Calculated properties

crystal, method, remark, result, measured
"I-42d CdGeAs2(101) on I-42d AgInS2(101), fit 2", r2SCAN+rVV10, this method missed its lab check, VBO (CdGeAs2 relative to AgInS2) 0.22 eV; CBO (CdGeAs2 relative to AgInS2) -0.45 eV, -
PbSe(110) (Fm-3m)/Ga2AsP(112) (P-4m2) [zincblende (110)], r2SCAN+rVV10 with HSE06 band edges, this method missed its lab check, VBO (PbSe relative to Ga2AsP) 0.20 eV; CBO (PbSe relative to Ga2AsP) -1.41 eV, -
"AgI(100) (F-43m)/ZnSnSb2(100) (I-42d), lattice match 3", r2SCAN+rVV10 with dielectric-dependent hybrid r2SCAN band edges, not checked against measurements, VBO (AgI relative to ZnSnSb2) -1.19 eV; CBO (AgI relative to ZnSnSb2) 1.46 eV, -
Bi2Te3(0001) (R-3m)/SrZnF4(001) (I41/a), r2SCAN+rVV10 with HSE06 band edges, -, VBO (Bi2Te3 relative to SrZnF4) 4.30 eV; CBO (Bi2Te3 relative to SrZnF4) -3.27 eV, -
"InAs(100) (F-43m)/AlSb(100) (F-43m), lattice match 2", r2SCAN+rVV10, -, VBO (InAs relative to AlSb) -0.18 eV, the interface of AlSb with InAs: valence band offset = 0.13 eV (in size)
"MgGeAs2(001) (I-42d)/CdSnP2(100) (I-42d), lattice match 3", r2SCAN+rVV10, not checked against measurements, VBO (MgGeAs2 relative to CdSnP2) 0.15 eV, -
"CuBr(100) (F-43m)/InGaP2(001) (P-4m2) [zincblende (100)], lattice match 4", r2SCAN+rVV10 with dielectric-dependent hybrid r2SCAN band edges, not checked against measurements, VBO (CuBr relative to InGaP2) 0.08 eV, -
LaSeF(10-10) (P63/mmc)/ZnAl2O4(100) (Fd-3m), r2SCAN+rVV10 with HSE06 band edges, this method missed its lab check, VBO (LaSeF relative to ZnAl2O4) 1.25 eV; CBO (LaSeF relative to ZnAl2O4) -2.34 eV, -
Cmce KO(111) on P3221 SiO2(10-10), r2SCAN+rVV10 with HSE06 band edges, -, VBO (KO relative to SiO2) 6.15 eV; CBO (KO relative to SiO2) 2.50 eV, -
FeSe2(010) (Pnnm)/ZnV2O6(001) (C2/m), r2SCAN+rVV10 with HSE06 band edges, -, VBO (FeSe2 relative to ZnV2O6) 2.42 eV; CBO (FeSe2 relative to ZnV2O6) 0.41 eV, -
P4mm BaTiO3(100) on I41/a BaMoO4(001), r2SCAN+rVV10 with HSE06 band edges, -, VBO (BaTiO3 relative to BaMoO4) 1.24 eV; CBO (BaTiO3 relative to BaMoO4) -1.00 eV, -
SnO(001) (P4/nmm)/PbTe(110) (Fm-3m), r2SCAN+rVV10 with HSE06 band edges, this method missed its lab check, VBO (SnO relative to PbTe) 0.22 eV; CBO (SnO relative to PbTe) 0.25 eV, -
"ZnGeP2(101) (I-42d)/CuGaS2(101) (I-42d), lattice match 2", r2SCAN+rVV10, this method missed its lab check, VBO (ZnGeP2 relative to CuGaS2) 0.06 eV; CBO (ZnGeP2 relative to CuGaS2) 0.17 eV, -
C(100) (Fd-3m)/CdS(10-10) (P63mc), r2SCAN+rVV10 with HSE06 band edges, -, VBO (C relative to CdS) -0.17 eV; CBO (C relative to CdS) 2.94 eV, -
"MgSiAs2(001) (I-42d)/ZnSnP2(100) (I-42d), lattice match 3", r2SCAN+rVV10 with HSE06 band edges, not checked against measurements, VBO (MgSiAs2 relative to ZnSnP2) 0.01 eV; CBO (MgSiAs2 relative to ZnSnP2) 0.05 eV, -
SiC(111)B (F-43m)/GdVO4(110) (I41/amd), r2SCAN+rVV10 with HSE06 band edges, 4f levels left out, VBO (SiC relative to GdVO4) 3.03 eV; CBO (SiC relative to GdVO4) 0.80 eV, -
P63/mmc MoTe2(0001) on Fd-3m C(100), r2SCAN+rVV10 with HSE06 band edges, -, VBO (MoTe2 relative to C) 0.79 eV; CBO (MoTe2 relative to C) -3.33 eV, -
C(110) (Fd-3m)/YF3(010) (Pnma), r2SCAN+rVV10 with HSE06 band edges, -, VBO (C relative to YF3) 3.97 eV; CBO (C relative to YF3) -1.03 eV, -
Pnnm FeSe2(101) on I4/mcm KN3(112), r2SCAN+rVV10 with HSE06 band edges, -, VBO (FeSe2 relative to KN3) 1.65 eV; CBO (FeSe2 relative to KN3) -2.32 eV, -
GeTe(11-20) (R3m)/Na2HgO2(001) (I4/mmm), r2SCAN+rVV10 with HSE06 band edges, this method missed its lab check, VBO (GeTe relative to Na2HgO2) 0.50 eV, -
SrY2O4(100) (Pnma)/CrGeTe3(0001) (R-3), r2SCAN+rVV10 with HSE06 band edges, -, VBO (SrY2O4 relative to CrGeTe3) -0.50 eV; CBO (SrY2O4 relative to CrGeTe3) 4.25 eV, -
P4/nmm Bi2OS2(001) on P63/mmc WSe2(0001), r2SCAN+rVV10 with HSE06 band edges, -, VBO (Bi2OS2 relative to WSe2) -0.25 eV; CBO (Bi2OS2 relative to WSe2) -0.99 eV, -
CaMg2N2(0001) (P-3m1)/CaPtO3(001) (Cmcm), r2SCAN+rVV10 with HSE06 band edges, -, VBO (CaMg2N2 relative to CaPtO3) 0.90 eV; CBO (CaMg2N2 relative to CaPtO3) 1.11 eV, -
GdTaO4(001) (P2/c)/Bi2GeO5(100) (Cmc21), r2SCAN+rVV10 with HSE06 band edges, 4f levels left out; this method missed its lab check, VBO (GdTaO4 relative to Bi2GeO5) -0.09 eV; CBO (GdTaO4 relative to Bi2GeO5) 2.08 eV, -
BaTiO3(11-20) (R3m)/MgAs4(100) (P41212), r2SCAN+rVV10 with HSE06 band edges, -, VBO (BaTiO3 relative to MgAs4) -2.67 eV; CBO (BaTiO3 relative to MgAs4) -0.41 eV, -
ScF3(100) (Pm-3m)/BiSe2(100) (C2/m), r2SCAN+rVV10 with HSE06 band edges, -, VBO (ScF3 relative to BiSe2) -5.18 eV; CBO (ScF3 relative to BiSe2) 2.91 eV, -
Fd-3m ZnAl2O4(111) on Pnna BiNbO4(010), r2SCAN+rVV10 with HSE06 band edges, this method missed its lab check, VBO (ZnAl2O4 relative to BiNbO4) -0.19 eV, -
"F-43m InAs(100) on I-42d ZnSnAs2(100), fit 3", r2SCAN+rVV10, not checked against measurements, VBO (InAs relative to ZnSnAs2) -0.15 eV; CBO (InAs relative to ZnSnAs2) -0.39 eV, -
"AgInS2(101) (I-42d)/ZnSnAs2(101) (I-42d), lattice match 2", HSE06 hybrid DFT, this method missed its lab check, VBO (AgInS2 relative to ZnSnAs2) -0.50 eV; CBO (AgInS2 relative to ZnSnAs2) 0.29 eV, -
BiSe2(100) (C2/m)/ScAlN2(110) (Pmc21) [wurtzite (10-10)], r2SCAN+rVV10 with HSE06 band edges, -, VBO (BiSe2 relative to ScAlN2) 1.00 eV; CBO (BiSe2 relative to ScAlN2) -2.51 eV, -
Cu2CdGeTe4(110) (I-42m)/Cu2O(110) (Pn-3m), r2SCAN+rVV10 with HSE06 band edges, this method missed its lab check, VBO (Cu2CdGeTe4 relative to Cu2O) 0.59 eV, -
Pnma Ca2GeO4(100) on P42/mbc PdSe(110), r2SCAN+rVV10 with HSE06 band edges, -, VBO (Ca2GeO4 relative to PdSe) -0.52 eV; CBO (Ca2GeO4 relative to PdSe) 4.04 eV, -